{"formula": "CaAgFeF6", "sg": "P42nm", "xc": "r2SCAN+U", "electrons per atom (filled shells, Ag 4d)": 9.9, "band centre from the valence band top (filled shells, Ag 4d) [eV]": -0.78, "electrons per atom (filled shells, Fe 3d)": 5.5, "band centre from the valence band top (filled shells, Fe 3d) [eV]": -6.87, "electrons per atom (filled shells, F 2p)": 5.7, "band centre from the valence band top (filled shells, F 2p) [eV]": -4.06}